We ran r²SCAN+rVV10 on monoclinic CsS2Sb [P21/c] and found that its vibrational contribution to the free energy at 50 K is 24 meV/atom, its vibrational contribution to the free energy at 100 K is 16 meV/atom, its vibrational contribution to the free energy at 200 K is -13 meV/atom, its vibrational contribution to the free energy at 298 K is -52 meV/atom, its vibrational contribution to the free energy at 600 K is -217 meV/atom and its vibrational contribution to the free energy at 1000 K is -494 meV/atom.
When orthorhombic Al4BaO7 [Pmn21] is calculated with r2SCAN, the vibrational contribution to the free energy at 50 K is 84 meV/atom, the vibrational contribution to the free energy at 100 K is 82 meV/atom, the vibrational contribution to the free energy at 200 K is 73 meV/atom, the vibrational contribution to the free energy at 298 K is 59 meV/atom, the vibrational contribution to the free energy at 600 K is -19 meV/atom and the vibrational contribution to the free energy at 1000 K is -175 meV/atom.